Relaxed structures from a DFT study of these cases:
- an O vacancy with added 2 H near the interface of amorphous Al2O3 on SnO(001)
- an O vacancy near the interface of amorphous Al2O3 on SnO(001)

They can include metastable forms and reference structures, such as a clean host or a free molecule. Learned potentials proposed many of the starting structures, and made any amorphous part.

A periodic cell (Al50H2O122Sn48, charge +2), relaxed in HSE06+D3(BJ):
222
Lattice="10.7281 0 0 0 10.7281 0 0 0 28.4067" pbc="T T T"
Sn 7.058 2.024 1.676
Sn 1.717 2.12 1.72
Sn 4.482 4.711 1.671
Sn 9.903 4.795 1.654
Sn 7.101 7.433 1.656
Sn 9.668 10.176 1.678
Sn 1.772 7.548 1.877
Sn 4.254 10.082 1.895
O 8.508 3.415 2.701
O 0.273 0.825 2.818
O 5.86 6.023 2.83
O 3.172 6.139 2.792
O 8.548 6.101 2.792
O 5.66 8.702 2.829
O 5.622 0.655 2.856
O 8.3 0.751 2.934
O 5.826 3.336 2.897
O 3.146 3.442 2.902
O 0.455 3.507 2.936
O 0.514 6.207 2.892
O 8.355 8.788 2.867
O 0.302 8.883 2.854
O 2.939 0.763 2.965
O 2.983 8.795 3.147
Sn 7.203 4.718 3.931
Sn 4.409 2.082 4.039
Sn 9.734 2.133 3.975
Sn 1.817 4.791 4.017
Sn 4.475 7.353 4.037
Sn 9.75 7.472 3.98
Sn 7.02 10.092 4.008
Sn 1.567 10.213 4.082
Sn 7.104 1.995 6.466
Sn 1.74 2.053 6.475
Sn 4.505 4.688 6.465
Sn 9.868 4.715 6.457
Sn 1.734 7.417 6.466
Sn 7.104 7.364 6.462
Sn 4.339 10.055 6.474
Sn 9.697 10.078 6.472
O 5.689 0.639 7.595
O 0.328 0.711 7.574
O 3.005 0.694 7.649
O 8.525 3.345 7.561
O 3.159 3.373 7.61
O 8.515 6.028 7.587
O 3.151 6.054 7.554
O 5.686 8.689 7.586
O 0.314 8.759 7.604
O 8.369 0.667 7.685
O 5.843 3.324 7.662
O 0.472 3.394 7.673
O 5.836 6.009 7.659
O 0.475 6.08 7.651
O 3.006 8.735 7.686
O 8.369 8.708 7.652
Sn 4.427 2.001 8.743
Sn 9.787 2.022 8.734
Sn 1.827 4.727 8.732
Sn 7.194 4.672 8.728
Sn 4.417 7.364 8.73
Sn 9.78 7.386 8.738
Sn 7.02 10.035 8.747
Sn 1.656 10.087 8.742
Sn 4.572 4.608 11.139
Sn 9.895 4.552 11.141
Sn 1.772 7.355 11.142
Sn 1.781 1.934 11.205
Sn 7.135 1.914 11.238
Sn 7.043 7.329 11.17
Sn 4.343 10.038 11.234
Sn 9.71 10.061 11.24
O 8.534 5.936 12.217
O 3.176 5.992 12.179
O 3.23 3.303 12.275
O 8.588 3.256 12.318
O 0.346 0.63 12.358
O 5.714 0.6 12.382
O 0.545 3.312 12.415
O 5.906 3.297 12.408
O 0.495 6.005 12.357
O 5.848 5.981 12.41
O 0.263 8.674 12.389
O 2.976 8.659 12.411
O 5.654 8.654 12.364
O 3.02 0.628 12.454
O 8.384 0.567 12.499
O 8.333 8.584 12.455
Sn 9.756 7.259 13.244
Sn 1.919 4.631 13.379
Sn 4.397 7.284 13.435
Sn 7.223 4.616 13.487
Sn 4.454 1.982 13.56
Sn 9.831 1.971 13.555
Sn 1.675 10.02 13.556
Sn 6.999 9.985 13.56
H 3.009 6.171 15.541
O 10.669 4.93 15.715
Al 9.959 6.628 15.821
O 2.426 6.258 16.316
H 3.456 8.78 16.542
Al 1.507 4.684 16.627
O 10.636 8 16.622
O 2.618 3.508 17.032
O 8.741 5.896 16.966
Al 9.65 4.379 17.137
O 3.582 0.809 17.234
O 0.66 1.545 17.298
O 8.969 10.666 17.364
Al 2.842 7.54 17.458
Al 2.318 1.933 17.645
O 8.8 2.91 17.587
Al 4.069 10.01 17.635
Al 9.874 9.129 17.667
O 5.922 3.898 17.794
Al 9.824 1.416 17.902
O 0.374 4.758 18.087
O 8.268 8.446 18.071
O 5.718 9.409 18.05
Al 7.435 10.175 18.248
Al 7.144 2.857 18.403
Al 8.321 6.743 18.449
O 4.192 7.022 18.485
O 6.799 1.151 18.746
O 1.724 7.127 18.729
O 6.676 6.514 18.916
O 2.937 9.508 18.93
Al 5.633 7.906 19.04
Al 5.962 4.901 19.186
O 10.703 9.331 19.251
Al 0.533 5.899 19.439
O 9.663 1.152 19.627
O 2.376 1.81 19.565
O 9.477 6.151 19.628
Al 3.31 6.142 19.812
O 7.29 3.944 19.88
Al 1.515 8.545 19.948
O 7.733 10.056 20.036
Al 2.961 0.19 20.083
O 1.991 4.968 20.16
O 4.674 5.166 20.39
Al 6.486 0.703 20.521
Al 9.566 10.016 20.503
O 4.59 0.505 20.686
Al 2.185 3.223 20.694
O 5.734 8.355 20.742
O 0.589 7.207 20.84
Al 10.067 1.93 21.109
O 3.072 7.364 21.068
O 1.932 9.877 21.146
O 6.296 2.226 21.434
Al 9.434 6.605 21.42
O 8.972 8.393 21.367
O 0.676 2.969 21.484
Al 7.278 8.953 21.603
O 3.647 3.128 21.705
Al 7.345 3.77 21.679
O 10.142 0.311 21.866
O 8.94 3.042 21.877
O 7.902 5.721 21.936
Al 4.684 1.749 21.999
Al 4.538 7.875 21.99
O 6.875 10.62 22.147
Al 1.503 6.354 22.155
Al 4.386 4.766 22.255
O 10.621 5.489 22.351
O 5.029 6.402 22.735
Al 2.136 9.364 22.83
O 2.682 5.219 22.899
Al 10.177 3.818 22.966
O 6.051 4.24 23.012
O 3.897 9.159 23.008
O 6.889 8.159 23.119
Al 6.761 6.263 23.178
O 1.526 7.75 23.29
Al 10.548 0.499 23.615
O 4.412 1.032 23.565
Al 7.395 0.551 23.662
O 10.615 2.241 23.875
O 1.419 10.541 23.855
O 7.311 2.217 24.129
O 8.959 10.622 24.118
O 9.144 4.311 24.346
Al 4.694 9.904 24.42
O 4.03 3.603 24.623
Al 2.696 4.762 24.649
Al 5.883 3.276 24.707
O 6.431 10.33 24.85
O 7.167 6.553 24.866
Al 6.943 8.362 24.937
Al 1.478 7.364 25.012
Al 3.758 1.751 25.116
O 1.096 4.248 25.166
O 5.154 8.329 25.276
O 2.924 6.359 25.442
Al 0.533 2.497 25.549
Al 8.399 2.912 25.46
O 10.686 6.648 25.474
O 2.121 1.779 25.713
Al 10.097 4.959 25.71
O 3.631 10.569 25.663
O 1.472 8.847 25.837
Al 1.717 10.664 25.841
O 10.705 0.515 25.874
O 5.318 1.974 25.902
O 7.002 3.959 25.914
Al 9.103 10.52 25.907
O 8.478 8.788 26.012
O 8.044 1.121 26.412
O 9.892 3.241 26.435
Al 7.08 5.639 26.375
Al 4.339 7.155 26.352
Al 6.337 0.681 26.463
Al 9.6 7.482 26.676
O 8.791 5.897 26.856
O 5.568 6.158 27.009
O 3.442 8.196 27.467
Al 3.892 9.953 27.468
O 5.551 10.428 27.599
Al 1.603 8.643 27.654
O 2.125 10.37 27.688
O 10.665 8.125 27.864

A periodic cell (Al50H2O122Sn48, charge +2), relaxed in HSE06+D3(BJ):
222
Lattice="10.7281 0 0 0 10.7281 0 0 0 28.4067" pbc="T T T"
Sn 7.079 1.995 1.683
Sn 1.737 2.097 1.726
Sn 4.505 4.676 1.676
Sn 9.922 4.777 1.66
Sn 7.117 7.403 1.661
Sn 9.682 10.159 1.683
Sn 1.785 7.525 1.867
Sn 4.269 10.05 1.89
O 8.531 3.393 2.707
O 0.291 0.808 2.826
O 5.878 5.987 2.838
O 3.189 6.109 2.784
O 8.566 6.079 2.803
O 5.672 8.667 2.832
O 5.639 0.619 2.858
O 5.85 3.3 2.911
O 3.17 3.413 2.913
O 0.478 3.492 2.942
O 0.531 6.191 2.901
O 8.367 8.766 2.868
O 0.315 8.867 2.854
O 2.957 0.734 2.97
O 8.318 0.73 2.953
O 2.995 8.764 3.149
Sn 7.224 4.69 3.939
Sn 4.429 2.047 4.044
Sn 9.756 2.115 3.982
Sn 1.84 4.773 4.019
Sn 4.487 7.322 4.036
Sn 9.769 7.454 3.984
Sn 7.033 10.062 4.012
Sn 1.585 10.186 4.083
Sn 1.764 2.029 6.485
Sn 7.128 1.962 6.478
Sn 4.532 4.647 6.476
Sn 9.895 4.698 6.469
Sn 7.129 7.33 6.473
Sn 1.76 7.393 6.478
Sn 4.361 10.014 6.484
Sn 9.72 10.061 6.483
O 5.711 0.595 7.604
O 0.351 0.698 7.59
O 3.186 3.338 7.631
O 8.551 3.324 7.567
O 3.178 6.019 7.558
O 8.543 6.006 7.608
O 5.709 8.646 7.602
O 0.338 8.746 7.616
O 8.392 0.646 7.706
O 3.027 0.66 7.654
O 5.869 3.28 7.684
O 0.499 3.381 7.688
O 5.864 5.965 7.671
O 0.502 6.066 7.671
O 3.03 8.7 7.711
O 8.393 8.685 7.659
Sn 9.811 2.005 8.746
Sn 7.222 4.639 8.742
Sn 1.855 4.704 8.744
Sn 4.443 7.322 8.741
Sn 4.451 1.959 8.755
Sn 9.806 7.369 8.751
Sn 7.044 10.002 8.757
Sn 1.679 10.065 8.754
Sn 1.804 1.927 11.223
Sn 9.93 4.544 11.168
Sn 4.604 4.556 11.171
Sn 1.81 7.322 11.159
Sn 7.078 7.284 11.185
Sn 4.369 9.981 11.233
Sn 7.164 1.883 11.259
Sn 9.738 10.056 11.255
O 3.213 5.949 12.189
O 8.617 3.24 12.329
O 3.264 3.259 12.33
O 8.573 5.921 12.253
O 5.734 0.541 12.383
O 0.372 0.635 12.377
O 3.046 0.587 12.434
O 0.576 3.318 12.448
O 5.887 5.919 12.427
O 0.536 6.013 12.392
O 3.004 8.619 12.44
O 5.685 8.597 12.377
O 0.29 8.686 12.409
O 8.406 0.551 12.528
O 5.931 3.228 12.467
O 8.361 8.569 12.458
Sn 9.79 7.26 13.265
Sn 1.955 4.62 13.425
Sn 7.258 4.579 13.519
Sn 4.432 7.237 13.455
Sn 4.479 1.912 13.562
Sn 9.858 1.964 13.577
Sn 7.024 9.944 13.568
Sn 1.704 10 13.558
H 3.047 6.33 15.611
O 0.006 4.983 15.749
Al 10.001 6.663 15.845
O 2.44 6.387 16.369
H 3.613 8.83 16.439
O 10.674 8.04 16.64
Al 1.566 4.779 16.679
O 8.779 5.914 16.973
O 2.649 3.555 17.076
Al 9.688 4.393 17.141
O 0.665 1.582 17.321
O 8.981 10.685 17.372
O 8.809 2.935 17.579
Al 2.817 7.684 17.571
Al 4.09 9.962 17.607
Al 9.877 9.147 17.679
Al 2.239 2.074 17.829
O 5.912 3.9 17.772
O 3.488 0.783 17.937
Al 9.819 1.441 17.919
O 0.393 4.73 18.127
O 8.272 8.455 18.068
O 5.73 9.418 18.056
Al 7.447 10.188 18.253
Al 7.149 2.881 18.391
Al 8.322 6.749 18.453
O 4.202 6.999 18.478
O 6.807 1.169 18.719
O 2.85 9.245 18.719
O 1.719 7.02 18.768
O 6.677 6.508 18.901
Al 5.63 7.891 19.031
Al 5.928 4.907 19.165
O 10.696 9.342 19.256
Al 0.503 5.877 19.485
O 9.669 1.188 19.641
O 9.459 6.148 19.642
O 2.222 1.95 19.685
Al 2.994 0.306 19.821
Al 3.269 6.142 19.794
O 7.265 3.961 19.867
Al 1.51 8.527 19.934
O 7.735 10.087 20.034
O 1.942 4.995 20.272
O 4.637 5.156 20.374
Al 6.466 0.732 20.496
Al 9.565 10.025 20.514
O 4.573 0.535 20.615
O 5.729 8.367 20.723
O 0.554 7.244 20.849
Al 2.128 3.288 20.855
O 3.056 7.38 21.048
O 2.027 9.931 20.992
Al 10.051 1.944 21.142
O 6.261 2.247 21.418
Al 9.416 6.633 21.433
O 8.951 8.416 21.365
O 0.615 3.019 21.617
Al 7.258 8.979 21.596
Al 7.315 3.788 21.668
O 3.634 3.143 21.764
O 10.149 0.317 21.873
O 8.9 3.054 21.877
O 7.883 5.742 21.927
Al 4.651 1.736 21.974
Al 4.523 7.893 21.964
Al 1.494 6.379 22.138
O 6.835 10.644 22.13
Al 4.378 4.785 22.257
O 10.599 5.527 22.362
O 5.015 6.424 22.713
Al 2.151 9.434 22.718
O 2.667 5.241 22.901
Al 10.149 3.84 22.964
O 6.041 4.268 23.012
O 3.9 9.191 22.966
O 6.873 8.179 23.109
Al 6.744 6.28 23.167
O 1.538 7.81 23.239
Al 10.531 0.499 23.639
Al 7.371 0.568 23.646
O 4.397 1.04 23.553
O 1.428 10.569 23.794
O 10.525 2.244 23.91
O 7.293 2.232 24.121
O 8.925 10.614 24.095
O 9.124 4.344 24.343
Al 4.675 9.925 24.394
O 4.016 3.626 24.63
Al 2.681 4.784 24.646
Al 5.871 3.295 24.704
O 6.412 10.347 24.84
O 7.149 6.572 24.855
Al 6.923 8.379 24.923
Al 1.47 7.406 24.957
Al 3.744 1.771 25.101
O 1.08 4.261 25.152
O 5.132 8.348 25.256
Al 8.399 2.93 25.437
O 2.905 6.388 25.421
O 10.683 6.675 25.442
Al 0.514 2.521 25.54
O 3.619 10.587 25.647
O 2.099 1.79 25.688
Al 10.088 4.985 25.698
O 10.691 0.492 25.825
O 1.461 8.87 25.812
Al 1.713 10.675 25.809
O 5.302 1.989 25.892
O 6.996 3.972 25.909
Al 9.076 10.523 25.884
O 8.46 8.796 26.004
Al 4.324 7.172 26.331
Al 6.324 0.697 26.448
O 8.034 1.129 26.4
O 9.882 3.264 26.434
Al 7.072 5.656 26.362
Al 9.598 7.501 26.653
O 8.788 5.919 26.839
O 5.556 6.177 26.992
Al 3.88 9.968 27.444
O 3.428 8.212 27.451
Al 1.595 8.659 27.623
O 5.534 10.452 27.591
O 2.116 10.385 27.67
O 10.664 8.134 27.848

A periodic cell (Al50H2O122Sn48), relaxed in HSE06+D3(BJ):
222
Lattice="10.7281 0 0 0 10.7281 0 0 0 28.4067" pbc="T T T"
Sn 7.251 2.055 1.749
Sn 4.677 4.745 1.745
Sn 10.091 4.827 1.735
Sn 7.261 7.456 1.731
Sn 1.903 2.145 1.808
Sn 9.828 10.204 1.768
Sn 1.897 7.582 1.925
Sn 4.393 10.113 1.901
O 8.718 3.444 2.784
O 3.341 6.179 2.823
O 5.786 0.684 2.885
O 0.447 0.854 2.893
O 6.035 6.052 2.926
O 8.72 6.13 2.852
O 5.797 8.735 2.875
O 8.49 8.807 2.949
O 8.472 0.779 3.028
O 6.039 3.363 2.98
O 0.664 3.534 3.019
O 3.356 3.478 2.974
O 0.678 6.228 2.99
O 0.436 8.912 2.952
O 3.109 0.801 3.059
O 3.109 8.816 3.197
Sn 7.392 4.748 4.019
Sn 4.602 2.103 4.11
Sn 9.924 2.161 4.065
Sn 2.016 4.831 4.093
Sn 4.621 7.401 4.095
Sn 9.908 7.497 4.072
Sn 7.157 10.121 4.074
Sn 1.744 10.236 4.168
Sn 7.307 2.045 6.588
Sn 1.943 2.101 6.596
Sn 10.099 4.747 6.579
Sn 4.737 4.756 6.588
Sn 7.346 7.415 6.585
Sn 1.985 7.468 6.591
Sn 4.556 10.121 6.595
Sn 9.915 10.11 6.596
O 0.528 0.746 7.687
O 5.887 0.708 7.722
O 3.369 3.44 7.695
O 8.738 3.38 7.665
O 0.73 6.109 7.745
O 3.409 6.126 7.689
O 8.769 6.067 7.699
O 0.558 8.795 7.708
O 5.929 8.761 7.671
O 8.569 0.702 7.78
O 3.207 0.761 7.763
O 0.684 3.429 7.803
O 6.056 3.393 7.776
O 6.091 6.074 7.775
O 8.611 8.738 7.786
O 3.249 8.8 7.806
Sn 4.632 2.076 8.873
Sn 9.993 2.06 8.864
Sn 7.428 4.725 8.862
Sn 2.06 4.777 8.863
Sn 4.678 7.439 8.868
Sn 10.037 7.418 8.869
Sn 1.882 10.137 8.875
Sn 7.244 10.087 8.877
Sn 1.996 2.024 11.342
Sn 10.164 4.614 11.323
Sn 4.838 4.756 11.329
Sn 7.333 1.994 11.387
Sn 2.131 7.437 11.35
Sn 7.402 7.406 11.386
Sn 4.629 10.138 11.433
Sn 9.976 10.061 11.382
O 3.43 3.423 12.325
O 8.785 3.296 12.432
O 8.593 0.604 12.533
O 0.558 0.657 12.472
O 6.112 3.419 12.546
O 0.844 6.029 12.455
O 8.89 5.977 12.455
O 3.529 6.122 12.456
O 0.644 8.697 12.491
O 6.029 8.779 12.484
O 5.924 0.726 12.609
O 3.234 0.761 12.589
O 0.743 3.334 12.575
O 6.207 6.087 12.591
O 3.333 8.795 12.614
O 8.723 8.625 12.652
Sn 10.156 7.301 13.472
Sn 2.18 4.689 13.586
Sn 10.047 2.007 13.679
Sn 4.647 2.124 13.713
Sn 7.498 4.673 13.666
Sn 4.761 7.421 13.703
Sn 1.942 10.119 13.708
Sn 7.298 10.075 13.731
H 4.775 10.551 15.53
O 10.726 4.746 15.659
Al 10.676 6.703 16.051
O 1.762 6.413 16.386
H 3.27 8.777 16.417
Al 1.497 4.668 16.704
O 0.222 8.326 16.766
O 9.05 6.107 16.911
Al 9.602 4.414 16.995
Al 4.21 10.125 16.963
O 0.539 1.565 17.23
O 2.61 3.489 17.157
O 8.856 0.014 17.279
O 8.648 2.988 17.429
Al 2.319 7.815 17.483
O 5.825 3.934 17.632
Al 9.819 9.265 17.653
O 3.342 0.634 17.823
Al 9.675 1.512 17.807
Al 2.134 1.961 17.782
O 8.228 8.498 17.927
O 5.614 9.396 17.905
O 0.239 4.608 18.122
Al 7.313 10.168 18.12
Al 7.018 2.886 18.289
Al 8.233 6.797 18.315
O 3.9 7.036 18.348
O 6.654 1.168 18.605
O 6.527 6.554 18.682
O 2.44 9.226 18.746
O 1.484 6.959 18.841
Al 5.361 7.886 18.844
Al 5.779 4.944 19.027
O 10.455 9.363 19.308
O 9.433 1.314 19.511
Al 0.303 5.777 19.46
Al 2.86 0.08 19.615
O 2.084 1.8 19.617
O 9.265 6.131 19.596
Al 3.039 6.143 19.664
O 7.072 3.96 19.786
Al 1.256 8.514 19.938
O 7.538 10.046 19.927
O 4.464 5.163 20.236
O 1.763 4.926 20.26
Al 6.285 0.688 20.36
O 4.422 0.439 20.505
Al 9.305 9.934 20.509
O 5.514 8.29 20.6
Al 1.961 3.178 20.737
O 0.319 7.222 20.889
Al 9.857 1.946 21.018
O 1.84 9.86 21.031
O 2.851 7.255 21.055
O 6.092 2.186 21.322
O 8.713 8.373 21.337
Al 9.262 6.597 21.383
Al 7.009 8.911 21.492
O 0.461 2.933 21.562
Al 7.135 3.744 21.57
O 3.478 3.089 21.655
O 9.911 0.319 21.766
Al 4.466 1.651 21.844
O 8.729 3.034 21.823
O 7.725 5.7 21.878
Al 4.331 7.812 21.865
O 6.682 10.589 22.042
Al 4.199 4.743 22.114
Al 1.359 6.313 22.072
O 10.446 5.45 22.32
O 4.857 6.358 22.631
Al 1.99 9.347 22.696
Al 9.995 3.783 22.899
O 5.866 4.2 22.926
O 2.522 5.168 22.87
O 3.747 9.098 22.92
O 6.663 8.136 23.039
Al 6.573 6.234 23.092
O 1.395 7.725 23.235
Al 7.245 0.507 23.546
Al 10.374 0.467 23.486
O 4.236 0.974 23.454
O 1.222 10.48 23.771
O 10.368 2.182 23.878
O 7.16 2.165 24.049
O 8.809 10.569 24.042
O 8.994 4.288 24.304
Al 4.545 9.861 24.298
Al 5.723 3.231 24.6
O 3.865 3.547 24.59
Al 2.542 4.713 24.594
O 7.014 6.523 24.781
O 6.285 10.286 24.754
Al 1.343 7.332 24.936
Al 6.789 8.327 24.851
Al 3.598 1.71 25.005
O 0.951 4.184 25.149
O 5.005 8.304 25.229
Al 8.257 2.88 25.361
O 2.781 6.314 25.399
O 10.562 6.604 25.437
Al 0.36 2.431 25.515
O 1.961 1.712 25.62
O 3.475 10.509 25.554
Al 9.967 4.913 25.658
O 5.163 1.91 25.795
O 6.84 3.917 25.82
O 1.323 8.803 25.798
Al 8.957 10.48 25.827
Al 1.554 10.613 25.751
O 10.556 0.459 25.892
O 8.35 8.743 25.958
Al 6.19 0.63 26.347
O 7.891 1.068 26.342
Al 6.943 5.598 26.283
Al 4.202 7.107 26.283
O 9.725 3.202 26.395
Al 9.482 7.44 26.637
O 8.645 5.864 26.8
O 5.444 6.128 26.947
Al 3.762 9.903 27.316
O 3.316 8.151 27.415
O 5.399 10.41 27.516
Al 1.482 8.608 27.601
O 2.029 10.326 27.637
O 10.569 8.037 27.85

A periodic cell (Al50H2O122Sn48, charge +1, net moment 1 μB), relaxed in HSE06+D3(BJ):
222
Lattice="10.7281 0 0 0 10.7281 0 0 0 28.4067" pbc="T T T"
Sn 7.014 2.06 1.716
Sn 4.432 4.749 1.714
Sn 9.844 4.828 1.699
Sn 7.06 7.458 1.699
Sn 9.626 10.214 1.716
Sn 1.668 2.166 1.754
Sn 1.727 7.588 1.902
Sn 4.22 10.121 1.92
O 8.454 3.443 2.743
O 0.231 0.865 2.844
O 8.497 6.13 2.839
O 3.12 6.184 2.816
O 5.618 8.735 2.847
O 5.584 0.688 2.88
O 5.772 3.368 2.924
O 3.092 3.482 2.933
O 5.809 6.055 2.867
O 0.463 6.246 2.902
O 8.316 8.818 2.891
O 0.267 8.92 2.875
O 2.902 0.799 2.97
O 8.262 0.777 2.958
O 0.402 3.548 2.964
O 2.947 8.842 3.149
Sn 9.689 2.166 4.022
Sn 7.146 4.75 3.986
Sn 9.709 7.509 4.023
Sn 6.978 10.124 4.048
Sn 4.359 2.117 4.078
Sn 1.762 4.835 4.058
Sn 4.426 7.396 4.075
Sn 1.53 10.254 4.114
Sn 7.09 2.001 6.496
Sn 1.727 2.068 6.503
Sn 4.487 4.692 6.499
Sn 9.85 4.728 6.492
Sn 1.71 7.427 6.496
Sn 7.08 7.365 6.495
Sn 4.319 10.06 6.5
Sn 9.677 10.09 6.499
O 5.673 0.642 7.609
O 0.312 0.728 7.587
O 3.146 3.38 7.638
O 8.511 3.353 7.583
O 8.49 6.038 7.617
O 3.125 6.064 7.574
O 5.66 8.689 7.608
O 0.289 8.775 7.627
O 2.989 0.702 7.668
O 8.355 0.674 7.711
O 5.828 3.326 7.683
O 0.46 3.41 7.693
O 5.811 6.009 7.685
O 0.448 6.095 7.678
O 2.981 8.746 7.706
O 8.344 8.718 7.664
Sn 4.412 2.004 8.782
Sn 9.771 2.031 8.772
Sn 1.806 4.738 8.774
Sn 7.174 4.676 8.772
Sn 4.39 7.372 8.767
Sn 9.753 7.403 8.778
Sn 6.997 10.043 8.781
Sn 1.633 10.102 8.775
Sn 4.617 4.542 11.124
Sn 9.942 4.503 11.116
Sn 1.814 7.288 11.112
Sn 7.073 7.261 11.142
Sn 1.848 1.89 11.175
Sn 7.201 1.858 11.204
Sn 4.397 9.973 11.193
Sn 9.771 10.027 11.192
O 3.206 5.925 12.175
O 8.568 5.884 12.209
O 0.414 0.596 12.33
O 3.286 3.247 12.306
O 8.646 3.207 12.315
O 5.782 0.534 12.351
O 3.088 0.566 12.429
O 5.964 3.228 12.391
O 0.602 3.274 12.394
O 5.879 5.917 12.417
O 0.533 5.971 12.372
O 8.351 8.53 12.427
O 0.287 8.648 12.375
O 3.003 8.593 12.395
O 5.68 8.592 12.359
O 8.453 0.515 12.487
Sn 9.784 7.227 13.213
Sn 1.959 4.579 13.373
Sn 4.427 7.228 13.42
Sn 4.523 1.905 13.536
Sn 9.89 1.918 13.531
Sn 7.271 4.555 13.472
Sn 7.053 9.926 13.53
Sn 1.723 9.969 13.521
H 3.006 6.207 15.493
O 10.671 4.925 15.692
Al 9.96 6.627 15.789
O 2.434 6.268 16.283
H 3.466 8.791 16.532
Al 1.524 4.683 16.571
O 10.641 7.98 16.633
O 8.746 5.891 16.95
O 2.633 3.53 17.059
Al 9.664 4.379 17.111
O 3.6 0.825 17.287
O 0.676 1.553 17.304
Al 2.856 7.534 17.431
O 8.983 10.667 17.365
O 8.814 2.913 17.586
Al 4.076 10.008 17.628
Al 2.329 1.952 17.654
Al 9.882 9.124 17.658
O 5.929 3.898 17.785
Al 9.837 1.419 17.896
O 5.728 9.413 18.044
O 0.388 4.766 18.059
O 8.273 8.448 18.067
Al 7.446 10.177 18.238
Al 7.155 2.861 18.39
Al 8.331 6.74 18.428
O 4.207 7.025 18.465
O 6.812 1.155 18.739
O 1.751 7.119 18.72
O 6.687 6.513 18.907
O 2.944 9.504 18.924
Al 5.646 7.906 19.025
Al 5.966 4.903 19.173
O 10.714 9.329 19.242
Al 0.539 5.899 19.411
O 9.679 1.152 19.623
O 2.372 1.819 19.575
O 9.485 6.151 19.614
Al 3.307 6.15 19.788
O 7.291 3.946 19.873
Al 1.532 8.546 19.935
O 7.743 10.061 20.029
Al 2.968 0.197 20.064
O 1.99 4.974 20.161
O 4.672 5.171 20.371
Al 6.492 0.707 20.51
Al 9.579 10.019 20.492
O 4.596 0.509 20.676
Al 2.186 3.232 20.695
O 5.743 8.359 20.729
O 0.597 7.208 20.822
Al 10.075 1.928 21.108
O 3.08 7.371 21.051
O 1.94 9.882 21.135
O 6.3 2.228 21.427
Al 9.442 6.607 21.403
O 8.98 8.394 21.357
O 0.679 2.976 21.491
Al 7.287 8.957 21.591
O 3.653 3.135 21.698
Al 7.349 3.772 21.669
O 10.148 0.31 21.864
O 8.945 3.044 21.866
O 7.909 5.723 21.924
Al 4.686 1.751 21.99
Al 4.544 7.883 21.974
Al 1.508 6.355 22.137
O 6.877 10.622 22.136
Al 4.391 4.774 22.236
O 10.625 5.494 22.341
O 5.036 6.408 22.714
Al 2.14 9.367 22.818
O 2.69 5.224 22.888
Al 10.184 3.82 22.954
O 6.053 4.246 23
O 3.902 9.162 22.998
O 6.895 8.162 23.107
Al 6.766 6.265 23.163
O 1.531 7.751 23.276
Al 10.55 0.495 23.619
O 4.412 1.038 23.556
Al 7.393 0.549 23.654
O 1.425 10.54 23.845
O 10.611 2.239 23.867
O 7.311 2.218 24.114
O 8.956 10.618 24.108
O 9.145 4.312 24.33
Al 4.69 9.902 24.421
O 4.031 3.605 24.618
Al 2.7 4.766 24.638
Al 5.882 3.277 24.697
O 6.428 10.33 24.84
O 7.166 6.553 24.852
Al 6.939 8.361 24.925
Al 1.479 7.368 25.002
Al 3.759 1.748 25.112
O 1.096 4.25 25.145
O 5.151 8.325 25.264
Al 8.401 2.911 25.446
O 2.923 6.361 25.433
Al 0.535 2.5 25.536
O 10.685 6.65 25.456
O 2.12 1.781 25.703
Al 10.094 4.963 25.695
O 3.634 10.576 25.662
O 1.483 8.846 25.831
Al 1.723 10.661 25.84
O 10.705 0.509 25.852
O 5.322 1.975 25.893
O 7.005 3.959 25.898
Al 9.101 10.516 25.9
O 8.472 8.786 25.996
O 8.045 1.122 26.396
O 9.894 3.243 26.419
Al 7.078 5.639 26.363
Al 4.335 7.161 26.351
Al 6.337 0.682 26.459
Al 9.596 7.483 26.661
O 8.791 5.896 26.834
O 5.565 6.155 26.989
O 3.442 8.201 27.469
Al 3.891 9.96 27.498
O 5.556 10.421 27.586
Al 1.599 8.646 27.661
O 2.119 10.374 27.679
O 10.655 8.139 27.838
